Simulation summary

Q: What does MACE-MPA-0 (machine-learned potential) give for As4Ga5P [#82]?
A: The formation enthalpy is -0.37 eV atom⁻¹.

Task: estimate the r²SCAN result for HfZr3P2 [I4mm].
Answer: formation enthalpy -1.07 eV atom⁻¹

Q: What does SevenNet-l3i5+D3(BJ) (machine-learned potential) give for CdHg3S5Sn [#160]?
A: The formation enthalpy is -0.31 eV atom⁻¹.

Task: estimate the HSE06+D3(BJ) result for AsBrSe [#11].
Answer: formation enthalpy -0.36 eV atom⁻¹

Q: What does LDA give for Cu2GaO4Sc [#164] (remark: doubtful: it includes the strain energy of another functional's geometry)?
A: The formation enthalpy is -2.12 eV atom⁻¹.

Q: What does HSE give for Bi3PdZr2 [#115]?
A: The formation enthalpy is -0.46 eV atom⁻¹.

Q: What does HSE give for Mn2Pd3Cu [P4/mmm] (remark: doubtful: it relaxed to a cell whose proportions differ from the given one's by over 8%)?
A: The formation enthalpy is -0.57 eV atom⁻¹.

Task: estimate the LDA result for L12 TiPt3 [Pm-3m].
Answer: formation enthalpy -0.88 eV atom⁻¹

Q: What does r²SCAN give for Al3Ni2Rh [#164]?
A: The formation enthalpy is -0.80 eV atom⁻¹.

Task: estimate the GGA-PBEsol result for B27 SiTi.
Answer: formation enthalpy -0.85 eV atom⁻¹
In the lab, SiTi (Pnma) shows a formation enthalpy of -39.2 kcal/mol (298 K).

Q: What does GGA-PBEsol give for B2PBi [R3m]?
A: The formation enthalpy is 0.42 eV atom⁻¹.

Task: estimate the LDA result for In4IrLa2Pd [#38] (remark: doubtful: it includes the strain energy of another functional's geometry).
Answer: formation enthalpy -0.64 eV atom⁻¹

Q: What does r²SCAN give for SnGe3Se2Te2 [R3m] (remark: doubtful: it includes the strain energy of another functional's geometry)?
A: The formation enthalpy is -0.14 eV atom⁻¹.

Task: estimate the HSE result for AsCsRb2 [#225].
Answer: formation enthalpy -0.27 eV atom⁻¹

Task: estimate the r²SCAN result for Al3AuSc2 [#166].
Answer: formation enthalpy -0.67 eV atom⁻¹

Q: What does GGA-PBEsol give for GeSi3O8 [P-4]?
A: The formation enthalpy is -2.55 eV atom⁻¹.